Simulation summary

lithium zinc silicide (Li2ZnSi) (F-43m, cubic) by r2SCAN (remark: doubtful: it includes the strain energy of another functional's geometry) => ΔHf -0.28 eV/atom
Zr8Ga4CN3 (P-3m1), neutral Zr vacancy (site 1 of 4), 48-atom cell by r2SCAN => mean density of states in a window of roughly ±0.4 eV centred on EF 0.347 states/eV per atom
Ca2Sn2SeS3 (I4/mmm, tetragonal) by PBEsol => speed of sound (shear waves, polycrystal) 2.735 km/s, θD from the mean sound velocity 314.6 K
PtPdNi2Si2 (P4mm), neutral Si-on-Pt antisite, 24-atom cell, from the pure elements by HSE06 (remark: doubtful: it includes the strain energy of another functional's geometry) => defect formation enthalpy ΔHf 3.19 eV
cadmium tin telluride (CdSn3Te4) (P4/mmm, tetragonal), (110)-oriented surface, film thickness 9.3 Å by r2SCAN => surface energy per unit area 0.24 J/m^2
intermetallic YIrZn (P31m, trigonal), scandium-for-yttrium substitution (Sc_Y), 1 in every 9 substituted by HSE06 => mean density of states in a window of roughly ±0.4 eV centred on EF 0.383 states/eV per atom
calcium palladium arsenide (Ca2Pd6As3) (P-62m, hexagonal), (10-10)-oriented surface, film thickness 12.6 Å by PBEsol => mean density of states in a window of roughly ±0.2 eV centred on EF 0.353 states/eV per atom
Ti3Al (I4/mmm) by r2SCAN => mean density of states in a window of roughly ±0.2 eV centred on EF 0.949 states/eV per atom, avg. Fermi velocity vF 2.264 10⁵ m/s
intermetallic TiNi5 (Cmmm, orthorhombic), (010)-oriented surface, film thickness 21.1 Å by r2SCAN => mean density of states in a window of roughly ±0.2 eV centred on EF 1.029 states/eV per atom
intermetallic BaMg2PtAu (I4mm, tetragonal), neutral platinum on the gold site (Pt_Au), 25-atom host supercell, chemical potentials taken from the elemental phases by SevenNet-0 (machine-learned potential) => defect formation enthalpy ΔHf -0.43 eV
intermetallic NiCu2 (P-3m1, trigonal), neutral copper on the nickel site (Cu_Ni), periodic cell with 27 atoms by PBEsol => mean density of states in a window of roughly ±0.4 eV centred on EF 0.649 states/eV per atom, DOS spin polarization near EF -8.70 %, maximum site-projected spin moment 0.137 Bohr magnetons
intermetallic Ta6CoSn2 (P31m, trigonal) by SG4 => mean density of states in a window of roughly ±0.4 eV centred on EF 0.654 states/eV per atom
ScIrCoIn (F-43m), (110) surface, 8.9 Å film by PBEsol => mean density of states in a window of roughly ±0.2 eV centred on EF 0.824 states/eV per atom
hafnium palladium silicide (HfPdSi2) (Pmc21, orthorhombic) by PBEsol => volume 15.8 A^3/atom
MgAl4O7 (C2/c), neutral Mg interstitial, 48-atom cell by r2SCAN => theoretical largest Eg near the Fermi energy 3.573 eV, theoretical HOMO-LUMO energy gap ΔEHL 1.627 eV
barium gallium bismuth antimonide (Ba6GaBiSb) (P-6, hexagonal) by r2SCAN => mean density of states in a window of roughly ±0.4 eV centred on EF 0.973 states/eV per atom, E_mix (ref. Ba6GaSb2 and Ba6GaBi2, both P-62m) 0.241 meV atom⁻¹
intermetallic AgCu5Zn4 (P4/mmm, tetragonal), (110)-oriented surface, film thickness 4.2 Å by r2SCAN+rVV10 (remark: doubtful: the cells may differ in a second way, such as a distortion that only some of them made, so their differences needn't come from the stated change) => work function Φ 4.53 eV
Cs2MgI4 (I4/mmm), (100) surface, 5.8 Å film by MACE-MPA-0 (machine-learned potential) => surface energy per unit area 0.08 J/m^2
intermetallic Au6Ag2Zn3 (C2/m, monoclinic) by vdW-DF2 => mean density of states in a window of roughly ±0.4 eV centred on EF 0.260 states/eV per atom
IrPtGe4 (I41/amd), (110) surface, 8.4 Å film by PET-OMAD-S (machine-learned potential) => surface energy per unit area 1.04 J/m^2
intermetallic CrRuIrGa, (110) thin film, thickness ~10 Å, Mo replacing the outermost Cr atoms by HSE06 => net magnetic moment μ 0.39 μB per atom
intermetallic RhPt2Bi4, (001) thin film, slab thickness of about 12 Å, indexed in the ordered cell, Bi atoms nearest the surface replaced with Sn by HSE06 => theoretical band gap 0.00 eV
KCdSbCl6 (P312) by PBEsol => isotropic shear modulus μ (Hill approximation) 5.53 GPa, VRH-averaged elastic modulus E 14.73 GPa, stiffness matrix element C11 30.47 GPa, stiffness matrix element C12 18.00 GPa, stiffness matrix element C13 10.32 GPa
Rb2PBr5 (I4mm, tetragonal), (100)-oriented surface, film thickness 19.3 Å by PET-OMat-S (machine-learned potential) => surface energy per unit area 0.06 J/m^2